Computed values

LiSbF6 (R-3), (11-20) surface
functional: r2SCAN+rVV10
γ_surf: 0.36 J/m^2

Al2Be3C3 (P3m1), (0001)-oriented surface
functional: DFT-r2SCAN
γ_surf: 1.41 J/m^2

NiTcW2TaZr3C4 (P4mm), (110)-oriented surface, nonmagnetic calculation
functional: DFT-PBEsol
γ_surf: 2.10 J/m^2

GaMn2Ge (P4/mmm), (102)-oriented surface
functional: DFT-r2SCAN
γ_surf: 0.99 J/m^2

OsFeMn2O6 (R3), (10-14)-oriented surface
functional: r2SCAN+U
remark: may be polar
γ_surf: 1.26 J/m^2

Mn2SiO5 (C2/c), (001)-oriented surface
functional: DFT-r2SCAN
γ_surf: 0.94 J/m^2

Cd5CuPd6 (Immm), (100)-oriented surface
functional: DFT-r2SCAN
γ_surf: 1.20 J/m^2

Zr2TiN2 (C2/m), (010) surface
functional: DFT-r2SCAN
γ_surf: 1.69 J/m^2

NiMnTiHfSi2 (P21/m), (20-1)-oriented surface
functional: r2SCAN+rVV10
γ_surf: 2.84 J/m^2

PdMn2Si (Fm-3m), (111)-oriented surface
functional: DFT-r2SCAN
remark: perhaps lowered by a distortion
γ_surf: 1.40 J/m^2

CoFe3La2Ge4 (C222), (041)-oriented surface, nonmagnetic calculation
functional: DFT-PBEsol
γ_surf: 1.63 J/m^2

La2Co3CuGe4 (P-4m2), (103) surface
functional: DFT-r2SCAN
γ_surf: 1.09 J/m^2

L12 CuNi3, (111)-oriented surface
functional: DFT-r2SCAN
γ_surf: 1.98 J/m^2

Ta4Ba3O12 (P4/mmm), (001)-oriented surface
functional: DFT-r2SCAN
γ_surf: 1.14 J/m^2

MgY2Se4 (C2/m), (001)-oriented surface
functional: r2SCAN+rVV10
γ_surf: 0.53 J/m^2

LiNbO3-type SnZnO3, (10-17)-oriented surface
functional: DFT-r2SCAN
γ_surf: 1.63 J/m^2

NaAlO2 (Pna21), (110) surface
functional: r2SCAN+rVV10
γ_surf: 1.49 J/m^2

W4Tc (P42/mmc), (001) surface
functional: DFT-r2SCAN
γ_surf: 3.38 J/m^2

CuIn4O12H9 (P1), (1-10)-oriented surface
functional: r2SCAN+rVV10
γ_surf: 0.92 J/m^2

Mn4La2GeSiC2 (Amm2), (100)-oriented surface
functional: DFT-r2SCAN
γ_surf: 1.62 J/m^2

MgTiWO6 (P3), (10-12) surface
functional: DFT-r2SCAN
γ_surf: 1.04 J/m^2

Ti5Fe6Ga (Cmmm), (001) surface, no spin
functional: DFT-r2SCAN
γ_surf: 3.02 J/m^2

SbF3 (Ama2), (010)-oriented surface
functional: DFT-r2SCAN
γ_surf: 0.16 J/m^2

HfScY2La3BaO12 (P1), (-112)-oriented surface
functional: DFT-r2SCAN
γ_surf: 1.22 J/m^2